Calculated properties

| formula | space group | case | method | remark | result |
|---|---|---|---|---|---|
| Pt9AlSn2 | P4/mmm | neutral vacant Pt site (site 3 of 4), 24-atom supercell | r²SCAN+rVV10+SOC | - | mean density of states in a window of roughly ±0.4 eV centred on E_F 0.416 states/eV per atom |
| RuNiAl12 | Amm2 | neutral Al vacancy (next to 10 Al and 1 Ni), 42-atom cell | optB88-vdW | - | mean density of states in a window of roughly ±0.4 eV centred on E_F 0.371 states/eV per atom |
| Au13Ag3 | Amm2 | - | HSE06 | doubtful | mean density of states in a window of roughly ±0.4 eV centred on E_F 0.224 states/eV per atom |
| Sc4As3S | Cmmm | neutral S-on-As antisite defect (site 1 of 2), 32-atom supercell | HISS | - | mean density of states in a window of roughly ±0.4 eV centred on E_F 0.228 states/eV per atom |
| kotulskite (PdTe) | - | - | GGA-PBEsol | - | mean density of states in a window of roughly ±0.4 eV centred on E_F 0.509 states/eV per atom |
| CrV2WN4 | P-6m2 | - | HSE06 | - | mean density of states in a window of roughly ±0.4 eV centred on E_F 0.398 states/eV per atom |
| NbAu2 | P6/mmm | Au-site Pd, 1 in every 18 substituted | GGA-PBEsol | - | mean density of states in a window of roughly ±0.4 eV centred on E_F 0.326 states/eV per atom |
| LaY2Cu2Al7 | C2/m | - | SOGGA | - | mean density of states in a window of roughly ±0.4 eV centred on E_F 0.412 states/eV per atom |
| Ba3AlSn2O9 | P-3m1 | neutral vacant Ba site (site 1 of 2), 30-atom supercell | GGA-PBEsol | - | mean density of states in a window of roughly ±0.4 eV centred on E_F 0.755 states/eV per atom |
| La2CuO4 | Cmce | Sn substituting for Cu, 1 in 4 | r²SCAN | - | mean density of states in a window of roughly ±0.4 eV centred on E_F 0.089 states/eV per atom |
| Zr3SiN | Cmcm | Si-site Ge, 1 in every 6 substituted | HSE06 | - | mean density of states in a window of roughly ±0.4 eV centred on E_F 0.359 states/eV per atom |
| Y4IrTe3 | Cmmm | - | optB88-vdW | - | mean density of states in a window of roughly ±0.4 eV centred on E_F 0.632 states/eV per atom |
| Y3ZnN(100) surface | Cmcm | 3.5 Å thin film | LDA | - | mean density of states in a window of roughly ±0.4 eV centred on E_F 1.016 states/eV per atom |
| VMoP2 | P-3m1 | - | GGA-PBEsol | - | mean density of states in a window of roughly ±0.4 eV centred on E_F 0.443 states/eV per atom |
| CsPdF6 | R-3m | - | GGA-PBEsol | - | mean density of states in a window of roughly ±0.4 eV centred on E_F 0.970 states/eV per atom |
| HfNi4Au | F-43m | neutral Ni vacancy, 24-atom cell | r²SCAN+rVV10 | - | mean density of states in a window of roughly ±0.4 eV centred on E_F 0.772 states/eV per atom |
| L21 HfNi2Al | - | - | WC | - | mean density of states in a window of roughly ±0.4 eV centred on E_F 0.671 states/eV per atom |
| Rh7Pt5 | C2/m | Rh-site Fe (next to 5 Pt and 7 Rh), 1 in every 21 substituted | GGA-PBEsol | - | mean density of states in a window of roughly ±0.4 eV centred on E_F 1.454 states/eV per atom; electron spin polarization in an energy window around E_F 3.70 %; net spin magnetisation per cell 4.371 μ_B; largest local spin magnetic moment μ_spin 3.094 μ_B |
| HfTa2MoC4 | I-4m2 | neutral vacant Mo site, 32-atom supercell | r²SCAN+SOC | - | mean density of states in a window of roughly ±0.4 eV centred on E_F 0.298 states/eV per atom |
| Nb2TaAu2 | Fmmm | - | vdW-DF3-opt1 | - | mean density of states in a window of roughly ±0.4 eV centred on E_F 0.661 states/eV per atom |
| Hf2ZrSnSe8 | P2/m | Se-site Cl (site 2 of 4), 1 in every 16 substituted | optB88-vdW | - | mean density of states in a window of roughly ±0.4 eV centred on E_F 0.148 states/eV per atom |
| Nb2WMoSe8 | P1 | neutral Nb vacancy (site 1 of 2), 24-atom cell | r²SCAN | doubtful: the cells may differ in a second way, such as a distortion that only some of them made, so their differences needn't come from the stated change | mean density of states in a window of roughly ±0.4 eV centred on E_F 0.397 states/eV per atom |
| Ta3As | P1 | neutral vacant As site, 32-atom supercell | GGA-PBEsol | - | mean density of states in a window of roughly ±0.4 eV centred on E_F 0.675 states/eV per atom |
| Pd2InF8 | C2/m | neutral vacant F site (site 3 of 3), 33-atom supercell | HSE06 | doubtful: the average over energy may be far from the value at the Fermi level itself, and can even change the other way | mean density of states in a window of roughly ±0.4 eV centred on E_F 0.131 states/eV per atom |
| Mg14YMn | P-6m2 | neutral vacant Mg site (next to 10 Mg and 2 Y), 32-atom supercell | BEEF-vdW | - | mean density of states in a window of roughly ±0.4 eV centred on E_F 0.583 states/eV per atom; electron spin polarization in an energy window around E_F -12.60 %; net spin magnetisation per cell 8.156 μ_B; largest local spin magnetic moment μ_spin 3.810 μ_B |
| TiTa2AlC2 | P63/mmc | Al-site Si, 1 in every 8 substituted | r²SCAN+SOC | - | mean density of states in a window of roughly ±0.4 eV centred on E_F 0.268 states/eV per atom |
| Ag4Al3GaTe8 | Cm | - | GGA-PBEsol | - | mean density of states in a window of roughly ±0.4 eV centred on E_F 0.102 states/eV per atom; ΔE_mix vs. Pmn21 AgAlTe2 and Pmn21 AgGaTe2 -0.171 meV atom⁻¹ |
| Sr3Rh2Cu | R-3c | neutral vacant Sr site, 24-atom supercell | GGA-PBEsol | - | mean density of states in a window of roughly ±0.4 eV centred on E_F 0.598 states/eV per atom |
| Mg4LaY | F-43m | Y-site Ca, 1 in every 8 substituted | GGA-PBEsol | - | mean density of states in a window of roughly ±0.4 eV centred on E_F 1.011 states/eV per atom |
| Hf2CrN3 | Immm | neutral B interstitial, 30-atom supercell | optB88-vdW | - | mean density of states in a window of roughly ±0.4 eV centred on E_F 0.321 states/eV per atom; electron spin polarization in an energy window around E_F -16.91 %; net spin magnetisation per cell 8.103 μ_B; largest local spin magnetic moment μ_spin 2.478 μ_B |
| Ta4Nb2C3 | P31m | neutral N interstitial, 27-atom supercell | GGA-PBEsol | - | mean density of states in a window of roughly ±0.4 eV centred on E_F 0.339 states/eV per atom |
| Zr2Si | I4/mcm | Si-site Na, 25% Na doping | r²SCAN | - | mean density of states in a window of roughly ±0.4 eV centred on E_F 0.655 states/eV per atom |